Simulation summary

Crystal & Symmetry & System & Method & Remark & Result \\
\hline
tetragonal MoSi2 & I4/mmm & isolated 0.59 nm thick (101) slab, 6-atomic-layer slab, Si-terminated on both sides, unrelaxed spacing of 0.99 Å to the subsurface Mo layer, ordered F adlayer of 7.4 atoms/nm² on the top surface & r²SCAN & - & relaxed interlayer spacing (layers 1 and 2 from the top) 0.782 Å; relaxed interlayer spacing (layers 2 and 3 from the top) 0.993 Å; relaxed interlayer spacing (layers 3 and 4 from the top) 0.978 Å \\
Au_4 on clean monoclinic HfO2(-111) & - & - & r²SCAN+rVV10 & this method missed its lab check; reactions weren't searched for, so a lower one may exist & energy of a form that breaks surface bonds, relative to the lowest intact form 0.02 eV \\
Ag2ScAl & Fm-3m & - & TASK & not checked against measurements & ballistic conductance per area (across the (001) plane) 0.511 ×10¹⁵ S/m²; ballistic conductance per area (across the (110) plane) 0.528 ×10¹⁵ S/m²; ballistic conductance per area (across the (111) plane) 0.564 ×10¹⁵ S/m²; ballistic conductance per area (mean over all planes) 0.537 ×10¹⁵ S/m² \\
Al(111) + 14.5 F/nm² (adsorbed on the bare surface) & - & reaction F(g) → F(surface), surface area of 0.83 nm² per cell & r²SCAN+rVV10 & this method missed its lab check; a rebuilt layer, which a real surface needn't reach & mean reaction energy (from zero up to this coverage) -5.60 eV \\
β-Si3N4(0001) surface with 6.0 OH groups and 6.0 NH groups per nm² & - & etch step (*N)2(*NH)SiF + HF(g) + HF(g) → (*N)(*NH)SiF2 + *NH + HF(g) (HF breaking the Si-N back bond (to *N), with a second HF as the proton's relay), simulation cell of 1.50 nm² & r²SCAN+rVV10 & this method missed its lab check on barriers; the surface is metastable, as it has a lower form & activation barrier (from the adsorbed state) 1.06 eV; transition-state energy (relative to the separated reactants) 0.01 eV; reverse barrier (from the adsorbed products) 0.44 eV \\
SiBr3N(CH3)2(ads) on Mo5Si3(110) with Si termination & - & - & detailed balance with unit sticking on optB88-vdW//rev-vdW-DF2 & the same calculation in rev-vdW-DF2 missed its lab check on binding energies & log10 of the desorption rate constant in s⁻¹ (200 °C) 10.1; log10 of the desorption rate constant in s⁻¹ (300 °C) 11.4; log10 of the desorption rate constant in s⁻¹ (400 °C) 12.3 \\
h-BN & P6_3/mmc & point defect W_B & r²SCAN+rVV10 & the spin is unsure & unpaired electrons (charge +2) 1; unpaired electrons (charge +1) 2; unpaired electrons (charge 0) 1; unpaired electrons (charge -1) 0.0; unpaired electrons (charge -2) 1; local moment on the W atom (charge +2, in its PAW sphere) 0.80 μB \\
pristine (0001) facet of Ru & - & ordered monolayer of the thiol C11H24OS (R-SH → RS* + ½ H2, R = 11-hydroxyundecyl), 5.29 molecules/nm², 1 per cell & r²SCAN+rVV10 on rev-vdW-DF2 geometries & not checked against measurements & reaction energy per molecule (from the uncoated surface and the gas, negative if favourable) -3.19 eV; work function of the uncoated surface 5.16 eV \\
tetragonal (P42/nmc) ZrO2 with Yb on 18.8% of the cation sites and compensating vacancies on 4.69% of the O sites & - & stress-free, one quasi-random Zr26Yb6O61 cell & r²SCAN+rVV10 & not checked against measurements; nearer to cubic than to tetragonal & Hill bulk modulus 171 GPa; Hill shear modulus 64 GPa \\
AlMe3 adsorbed on chlorinated rutile TiO2(110), with 2.6 terminal Cl and 2.6 bridging Cl per nm² & - & adsorbed as the whole molecule, 0.87 per square nanometre & RPA+rSE@PBEsol//r²SCAN+rVV10 & not checked against measurements; depends on the slab's thickness; counts from the monomer, though the vapour can be largely dimers; at best metastable, as a reacted form is lower in r2SCAN+rVV10 & adsorption energy (negative if bound) -1.05 eV \\
a shorted capacitor of polar (Pca21) HfO2 (001) between Ti-ended TiN(111) electrodes & - & 8 cation planes thick, rock-salt TiN strained to fit the film, abrupt single-domain model, polarization counted from cubic fluorite & r²SCAN+rVV10 & not checked against measurements & out-of-plane polarization in the film's middle as a share of the bulk's 101 % \\
gaseous RhCp(thf) & - & name: (cyclopentadienyl)(tetrahydrofuran)rhodium & PBE0-D3(BJ)//ωB97X-D3(BJ) & not checked against measurements & vertical ionization energy 5.95 eV; adiabatic ionization energy 5.49 eV \\
cubic Y2O3 & Ia-3 & Si_Y-Va_Y, charge -2, C1 symmetry, local vibrational mode: the highest of 4, mainly a stretch of O-Si & HSE06 at r²SCAN's lattice & its lab check passed, but had no case like this & harmonic wavenumber 877 cm-1 \\
Mn at the coherent twin boundary of a Σ3 (111)[1-10] symmetric tilt bicrystal of fcc Cu & - & solute coverage 1.51 atoms/nm² & r²SCAN & this method missed its lab check; the solute's site lies off the boundary plane & segregation energy from its most stable site in bulk Cu (negative if bound) (most stable site) 0.02 eV \\
gas-phase dissociative ionization e⁻ + ZnEt(SMe) → ZnEt + SMe⁺ + 2 e⁻ & - & - & r²SCAN-D4//ωB97X-D3(BJ) & not checked against measurements & thermochemical threshold energy at 0 K 12.31 eV \\
bare W(110) & - & reaction Mo(NtBu)2(NMe2)2 → Mo(NtBu)2(NMe2)* + NMe2* (Mo(NtBu)2(NMe2)2 = bis(tert-butylimido)bis(dimethylamido)molybdenum) at a full inhibitor layer of bis(dimethylamino)dimethylsilane (bound by SiMe2(NMe2)2 → SiC4H12N* + C2H6N*; 1.3 per nm²), 1.48 nm² cell & r²SCAN+rVV10 & the inhibitors move aside, over an unknown barrier & Bader charge of the reacting W atom at the transition state 0.20 e; Bader charge of the reacting Mo atom at the transition state 1.94 e; Bader charge of the reacting N atom at the transition state -1.14 e \\
α-cristobalite SiO2(101) with 4.9 single silanols per nm² & - & reaction Hf-O-H* + Ti(OMe)4 → Hf-O-Ti(OMe)3* + MeOH (next cycle's ligand exchange; following O-H* + HfCl4 → O-HfCl3* + HCl and then O-HfCl3* + H2O → O-HfCl2(OH)* + HCl and then O-HfCl2(OH)* + H2O → O-HfCl(OH)2* + HCl and then O-HfCl(OH)2* + H2O → O-Hf(OH)3* + HCl; the grafted Hf is bonded to one O and one OH of the surface), 1.63 nm² cell & rev-vdW-DF2//r²SCAN+rVV10 & not checked against measurements & adsorption energy before reaction (negative if bound) -1.87 eV; reaction energy (from the separated reactants to the separated products) -0.73 eV; reaction energy (from the separated reactants to the adsorbed products, before desorption) -1.74 eV; desorption energy of the gaseous product 1.00 eV \\
(21-30)-plane 180° domain wall of wz-Ga0.750Sc0.250N & - & IDB* inversion domain boundary, kinks every 2½ unit cells, wall step by motion of these kinks, one realization of random disorder on 216 sites & HSE06 on r²SCAN+rVV10 geometries & not checked against measurements & wall energy 257 mJ/m² \\
4H-SiC & - & point defect B_C, k configuration on the C sublattice, M(q = 0) = 1 μ_B, M(q = -1) = 0 μ_B & r²SCAN & such energies were too low in their lab check & vertical emission energy if radiative (electron capture at charge 0) 1.94 eV; vertical photoionization energy (electron release from charge -1) 2.45 eV; vertical emission energy if radiative (hole capture at charge -1) 0.15 eV; vertical photoionization energy (hole release from charge 0) 0.67 eV \\
wurtzite AlN with Ti on 4.17% of the cation sites and C on 4.17% of the anion sites & - & stress-free, one quasi-random Al46Ti2C2N46 cell & HSE06 on r²SCAN+rVV10 geometries & this method missed its lab check & theoretical band gap (counting any defect levels) 4.83 eV \\
As dangling bond with one As, one Ga and one In back-bond near the Al2O3/As-terminated In0.5Ga0.5As(001) interface & - & 1.4 Å into the In0.5Ga0.5As from interface 2, the lower As-terminated (001) face of In0.5Ga0.5As against Al2O3, total charge 0, reaction: As• + NH3 → As-NH2 + H & r²SCAN+rVV10 + transition-state theory with a kT/h prefactor & one path at one site in one model; the bonds that change differ from those named; the released atom ends up bonded, not free; the products have a lower arrangement; not checked against measurements & log10 of the zero-point-corrected reverse rate per second (at 125 °C) 7.2; log10 of the zero-point-corrected reverse rate per second (at 400 °C) 9.7 \\
amorphous InGaZnO4 & - & In atom (with a share of the trapped electrons; neighbours O at 2.09, 2.20 and 2.22 Å; nearest metal Zn at 2.91 Å; 3.87 Å from the defect) at interstitial H (charge -1; as a hydroxyl; nearest metals Zn at 2.3 Å, Ga at 2.5 Å, Zn at 2.8 Å, Ga at 2.9 Å and Ga at 3.2 Å) & LAK on r²SCAN geometries & such values missed their lab check, which had only other elements; a learned potential made the glass; it may ionize in a larger cell; metals trap two of the electrons, and in HSE06 such forms are almost never as stable as charge +1; includes a lasting rearrangement of the glass & quadrupole coupling C_Q of ¹¹⁵In 248 MHz; field-gradient asymmetry η 0.27 \\
bare Mo(110) & - & O atom (in C10H14CuO4; bonded to C, and to 2 Mo of the surface; O-C 1.45 Å, O-surface Mo 2.10 to 2.18 Å) of the adsorbed product of the step Cu(acac)2 → Cu(acac)* + acac*, coverage 0.89 per nm² & PBEsol ΔSCF on r²SCAN+rVV10 geometries & its lab check passed, but had no case like this; the product may have lower forms & core-level O 1s binding energy (from the Fermi level, calibrated to one measured line) 531.31 eV \\
polar o-phase (Pca21) Hf0.5Zr0.5O2 (001) film with 6 layers of metal ions and vacuum on both sides & - & polar axis c, Hf and Zr in alternate planes, at -3% biaxial strain, bare, faces named by its polarization as cut & one-shot HSE06 on r²SCAN+rVV10 orbitals and geometries & not checked against measurements & energy of the equally strained crystal that it was cut from relative to the bulk monoclinic (P21/c) phase without strain 160.8 meV per cation \\